Task: estimate the MACE-MPA-0 (machine-learned potential) result for tetragonal V2Ta5 (I4/mmm, tetragonal).
Answer: G_VRH 19.93 GPa, E_VRH 57.82 GPa, second-order elastic constant C11 257.0 GPa, second-order elastic constant C12 176.1 GPa, second-order elastic constant C13 154.2 GPa and second-order elastic constant C33 261.8 GPa

Task: estimate the hybrid DFT (HSE06) result for hexagonal HoFe3B2 (P6/mmm, hexagonal).
Answer: spin polarisation in the vicinity of the Fermi level -53.32 % and maximum local spin moment 3.403 Bohr magnetons

Task: estimate the DFT (r2SCAN) result for triclinic Ag2CdCa3Ga2S8 (P1, triclinic) (external pressure of 8 GPa).
Answer: average volume per atom 19 Å^3/atom

Task: estimate the DFT-LDA result for cubic RuPt (Pm-3m, cubic).
Answer: theoretical bandgap energy 0.0 eV